GaAl₂SbAs₂ (I-4m2) by DFT (PBE) -> formation energy -0.30 eV/atom
Zn2TiGeO6 (R3) by DFT (PBE) -> formation energy -1.93 eV/atom
Au₃Ga₃Bi₂ (Pmm2) by PW91 (remark: doubtful: it includes the strain energy of another functional's geometry) -> formation energy -0.02 eV/atom
Sc₂Ru₃Cu₃C₂ (P-4m2) by revPBE -> formation energy -0.08 eV/atom
AgCoO₄ (Amm2) by PBE+rVV10L (remark: doubtful: it includes the strain energy of another functional's geometry) -> formation energy -0.17 eV/atom
potassium trifluoroargentate(II) (KAgF₃) (I4/mcm) by SevenNet-0 (machine-learned potential) -> formation energy -1.83 eV/atom
YAg₂GaH₈ (I-4) by DFT (PBEsol) -> formation energy 0.02 eV/atom
ordered HfTe₁.₅Se₀.₅, two-dimensional (2D) nanosheet by r2SCAN meta-GGA (remark: doubtful: it includes the strain energy of another functional's geometry) -> formation energy -1.11 eV/atom